First-principles data

Crystal & Symmetry & Case & experiment & Method & Remark & Result \\
\hline
Mg$_2$Cd$_4$S$_5$Se & Cm, No. 8 & Mn$_\text{Cd}$ (site 2 of 4), 1 in 12 & - & r2SCAN & - & substitution energy -0.52 eV \\
CsMgH$_3$ & R-3m, No. 166 & Na$_\text{Mg}$ (site 1 of 2), 8.33% Na & - & optB88-vdW & - & calculated maximum gap around the Fermi energy 2.729 eV; calculated E$_{LUMO}$ − E$_{HOMO}$ 0.000 eV \\
Ca$_2$CrSbO$_6$ (010) & P2$_1$/c, No. 14 & 8.3 Å film & - & PBEsol & - & total magnetic moment per atom 0.17 μB per atom \\
BiSbAs$_2$ & Pm, No. 6 & - & - & PBEsol & - & volume per atom 26.2 Å^3/atom \\
Sr$_2$IrRh$_3$ & R-3m, No. 166 & - & - & PET-OMAD-S (machine-learned potential) & - & volume per atom 18.4 Å^3/atom \\
Ba$_2$GaSnAs & P2$_1$/m, No. 11 & - & - & r2SCAN & doubtful: the gap is so narrow that the bands may be crossed or inverted & calculated lowest direct band-gap energy E$_{dir}$ 0.386 eV \\
Mn2YSi2 & I4/mmm & - & ordered moment = 2.4 μB (for Mn) & MS1 & - & electronic DOS in a window of about ±0.4 eV centered on the Fermi energy 0.473 states/eV per atom; spin polarization around the Fermi energy -27.98 %; maximum spin magnetic moment on a single atom 2.144 Bohr magnetons \\
CuAl2-type iron distannide & - & - & a = 6.52, c = 5.31 Å (CuAl2 type (C16)) & PBEsol & not the ground state & unit-cell parameter a 6.435 Å; cell parameter along the c axis 5.251 Å \\
TaMoSe$_4$ & Pmma, No. 51 & - & - & rVV10 & without LO-TO splitting & highest phonon wavenumber at q = 0 (without LO–TO splitting) 293 cm^-1 \\
SnPt$_3$S$_4$Se$_4$ & P-3m1, No. 164 & Te$_\text{S}$ (site 1 of 2), 1 in 16 & - & DD-RSH-CAM & - & calculated maximum gap around the Fermi energy 0.724 eV; calculated E$_{LUMO}$ − E$_{HOMO}$ 0.724 eV \\
Hf$_2$Zr$_2$Ni$_3$As$_8$ & P-4m2, No. 115 & Si$_\text{As}$ (site 3 of 4), 12.5% Si & - & WC & - & electronic DOS in a window of about ±0.4 eV centered on the Fermi energy 0.498 states/eV per atom \\
SnPbTi$_2$O$_6$ & I4mm, No. 107 & - & - & PBEsol & - & Θ$_D$ (elastic) 346.0 K \\